Computed values

near-interface V_Si in a SiO<sub>2</sub>/Si<sub>0.75</sub>Ge<sub>0.25</sub>(110) stack (Si<sub>0.75</sub>Ge<sub>0.25</sub> strained to Si), 8.7 Å into the Si0.75Ge0.25 from interface 1, at a site bonded to 3 Ge + 1 Si; r2SCAN meta-GGA (remark: one site in one model; one charge is only metastable; the same calculation in HSE06 missed its lab check); energy of the -1/-2 transition level relative to the valence-band edge of Si<sub>0.75</sub>Ge<sub>0.25</sub> 0.63 eV; energy of the -2/-3 transition level relative to the valence-band edge of Si<sub>0.75</sub>Ge<sub>0.25</sub> 0.96 eV